Computed values

The In-Rh pair (In on Ag's site and Rh on Ag's site) in Ag in Fm-3m (108-site supercell, 4.13 Å apart, on lattice sites 4.11 Å apart, sharing 4 host neighbours) was studied in r2SCAN, where its minimum Rh-Ag distance equals 2.87 Å and its offset Δr(Rh) from the lattice site equals 0.01 Å.